Computed values

formula & symmetry & case & theory & remark & result & expt. \\
\hline
Al3GaAs3Sb & Pm & - & DFT (PBEsol) & doubtful & electron effective mass 0.12 electron masses & - \\
α-LiSiNO & - & (100) slab, 5.2 Å thick layer & HSE06@PBE & - & ionization energy 6.76 eV & - \\
Nb2SC MAX phase & - & (11-20) slab, 8.2 Å thick layer & PBE+rVV10L & - & density of states within about 0.2 eV of the Fermi level 0.541 states/eV per atom & - \\
WMoSi4 & Cmme & (110) surface, 7.8 Å film & DFT (PBEsol) & - & density of states within about 0.2 eV of the Fermi level 0.440 states/eV per atom & - \\
Pd3In & Pm-3m & (111) surface, 4.5 Å film & DFT-LDA & - & surface energy 1.56 J/m² & - \\
AgGaOS & Pmm2 & point defect Cl_S, doped with 12.5% chlorine & vdW-DF-cx & - & density of states within about 0.4 eV of the Fermi level 0.094 states/eV per atom & - \\
3C-SiC & F-43m & - & DFT (PBE) & - & formation energy -0.27 eV per atom & formation enthalpy = -62.7 kJ/mol (3C, 298 K) \\
InGa3B2P6 & C2 & - & DFT-LDA & doubtful: it includes the strain energy of another functional's geometry & formation energy -0.25 eV per atom & - \\
tetragonal ZrAl3 & - & point defect Zr_Al^{×} (site 1 of 3), supercell size: 40 atoms & DFT-LDA & - & density of states within about 0.4 eV of the Fermi level 0.374 states/eV per atom & - \\
ordered In0.5Ga0.5Bi & P3m1 & - & PET-OMAD-S (machine-learned potential) & - & shear modulus (Hill average) 14.47 GPa; Young's modulus (Hill average) 38.31 GPa; elastic constant C11 55.25 GPa; elastic constant C12 30.00 GPa; elastic constant C13 21.16 GPa; elastic constant C33 71.62 GPa & - \\
Al2PAs & Pmn21 & - & GFN1-xTB (tight binding) & - & elastic Debye temperature 392.7 K & - \\
La2O2Te & I4/mmm & (101) surface, 3.9 Å film & DFT (PBE) & - & surface energy 0.62 J/m² & - \\
ordered Hf0.4Ti0.6N & Immm & - & r2SCAN meta-GGA & - & density of states within about 0.4 eV of the Fermi level 0.385 states/eV per atom & - \\
Ge3SnSi2N8 & R-3m & - & DFT (PBEsol) & - & formation energy -0.30 eV per atom & - \\
YCuZnP2 & P3m1 & - & PBE0 & - & theoretical widest gap near the Fermi level 1.118 eV; theoretical gap between filled and empty levels 1.118 eV & - \\
SnPtSSe3 & P3m1 & point defect Vac_Sn^{×}, 24 atoms per supercell, pure elements as reference & SevenNet-l3i5 (machine-learned potential) & doubtful: it includes the strain energy of another functional's geometry & formation energy 3.06 eV & - \\
HfWO4 & I-4m2 & (100) slab, 4.0 Å thick layer & vdW-DF-cx & doubtful: it includes the strain energy of another functional's geometry & surface energy 1.13 J/m² & - \\
SnSSe & Imma & (110) slab, 10.6 Å thick layer & PBE+D3(BJ) & - & ionization energy 5.76 eV & - \\
TiNbB4 & P-3m1 & point defect Vac_B^{×}, 54 atoms per supercell, pure elements as reference & DFT-LDA & doubtful: it includes the strain energy of another functional's geometry & formation energy 1.70 eV & - \\
ordered W0.5Mo0.5Te2 & P-6m2 & point defect As_Te (next to 3 Mo), on 1 of 16 sublattice sites & DFT-LDA & doubtful: it includes the strain energy of another functional's geometry & substitution energy 0.75 eV & - \\
In2GaAs3 & Imm2 & (100) slab, 8.4 Å thick layer & DFT (PBE) & - & theoretical band gap 0.98 eV & - \\
diamond-cubic Ge & - & - & r2SCAN meta-GGA & - & shear modulus (Hill average) 55.06 GPa; Young's modulus (Hill average) 131.3 GPa; elastic constant C11 125.7 GPa; elastic constant C12 43.92 GPa; elastic constant C44 67.23 GPa; Poisson's ratio (Hill average) 0.193 & shear modulus = 53.82 GPa (cubic, 298 K), Young's modulus = 131.7 GPa (298 K), C11 = 129 GPa (single crystal, 300 K), C12 = 47.9 GPa (diamond, single crystal), C44 = 67.1 GPa (diamond structure), Poisson's ratio = 0.27 (diamond, 300 K) \\
Fe5Co2Ni3 & P2/m & (110) slab, 6.4 Å thick layer & DFT (PBEsol) & - & mean distance to the nearest neighbour 2.378 Å; distance between the film's outermost nuclei 5.728 Å; shortest distance between two atoms 2.339 Å & - \\
β-MoTe2 & - & point defect H_i^{×}, 24-atom host supercell, Mo-rich regime & vdW-DF2 & doubtful: it includes the strain energy of another functional's geometry & formation energy 0.89 eV & - \\
Pt3S2Se4 & P-3m1 & - & PBE+D3(BJ) & - & density of states within about 0.4 eV of the Fermi level 0.223 states/eV per atom & - \\
AlTaO4 & C2/m & (001) slab, 12.4 Å thick layer & PBE0@PBE & - & electron affinity 2.01 eV & - \\
InAlS3 & R-3 & - & DFT (PBE) & without LO-TO splitting & highest zone-center phonon 359 cm⁻¹ & - \\
gray antimony (Sb) & - & (0001) slab, 11.0 Å thick layer & DFT (PBEsol) & doubtful: the k-mesh, or the interpolation on it, may be too coarse & work function 4.45 eV & Sb (R-3m): work function = 4.55 eV (polycrystal, preferred literature value) \\
Mg4SSeTe2 & Pmm2 & - & PET-MAD-S 1.6+D3(BJ) (machine-learned potential) & - & formation energy -1.30 eV per atom & - \\
CoNiSnSi & P4mm & (110) surface, 9.1 Å film & DFT-LDA & - & density of states within about 0.2 eV of the Fermi level 0.688 states/eV per atom & - \\
ordered Ga0.6Al0.4Sb & Cm & point defect Sb_Ga^{×} (site 1 of 3), supercell size: 30 atoms & DFT (PBEsol) & doubtful & net spin moment of the cell 0.442 μB; largest spin moment on one atom 0.038 μB & - \\
ordered InP0.5Sb0.5 & - & thin (11-20)-oriented layer, ~9 Å slab cut parallel to {110} of the cubic parent structure, with Bi occupying the outermost Sb sites & PBE+D4 & - & electron affinity 3.80 eV & - \\